Computed values

## tetragonal Ba2IrO4 (P4/mmm), neutral missing oxygen atom, 28-atom cell
r²SCAN results
remark: not the ground state; doubtful
total spin moment per cell: 8 Bohr magnetons
largest local magnetic moment (spin contribution): 1.337 Bohr magnetons

## L12 NbRu3, niobium-site manganese, 1 in 8
OFR2 results
remark: doubtful
total spin moment per cell: 1.535 Bohr magnetons

## orthorhombic RbKS (Pnma), sulfur-site arsenic, 1 in 8
r2SCAN+rVV10 results
total spin moment per cell: 1 Bohr magnetons
largest local magnetic moment (spin contribution): 0.656 Bohr magnetons

## trigonal Nb6Mn3O11 (P-3m1), neutral niobium self-interstitial, 40-atom cell
mBEEF results
remark: not the ground state; doubtful: the moment doesn't fit the electron count, so bands are partly filled on this k-mesh
total spin moment per cell: 28.63 Bohr magnetons
largest local magnetic moment (spin contribution): 4.522 Bohr magnetons

## tetragonal V4Mo3Fe (P4/mmm), neutral iron-on-molybdenum antisite (8-fold site), 32-atom cell
optPBE-vdW results
remark: doubtful
total spin moment per cell: 2.191 Bohr magnetons

## monoclinic Ga2AlP3 (Cm), neutral missing gallium atom (site 4 of 4), 36-atom cell
r²SCAN results
remark: doubtful: the moment doesn't fit the electron count, so bands are partly filled on this k-mesh
total spin moment per cell: 2.773 Bohr magnetons
largest local magnetic moment (spin contribution): 0.374 Bohr magnetons

## trigonal B6P2AsSb3 (P3m1), neutral missing antimony atom (site 1 of 3), 48-atom cell
DFT-LDA results
total spin moment per cell: 0.941 Bohr magnetons
largest local magnetic moment (spin contribution): 0.587 Bohr magnetons

## orthorhombic AgCu2PS4 (Pmn21), copper-site manganese, 1 in 8
r²SCAN results
total spin moment per cell: 4 Bohr magnetons
largest local magnetic moment (spin contribution): 3.984 Bohr magnetons

## SrCaTi2O6 (I-42m), neutral Ti vacancy, 40-atom cell
DFT-LDA results
total spin moment per cell: 3.99 Bohr magnetons
largest local magnetic moment (spin contribution): 0.424 Bohr magnetons

## monoclinic H6AlO4Br (C2/c), bromine-site sulfur, 1 in 4
GGA-PBEsol results
total spin moment per cell: 1 Bohr magnetons
largest local magnetic moment (spin contribution): 0.565 Bohr magnetons

## FePd5Au2 (I4/mmm), Cr substituting for Fe, 1 in 4
HISS results
remark: doubtful: the cells may be in different spin or electronic states, so their differences needn't come from the stated change
total spin moment per cell: 0.756 Bohr magnetons

## monoclinic Sr2HfSnO6 (P21/c), hafnium-site niobium, 1 in 4
GGA-PBEsol results
total spin moment per cell: 1 Bohr magnetons
largest local magnetic moment (spin contribution): 0.466 Bohr magnetons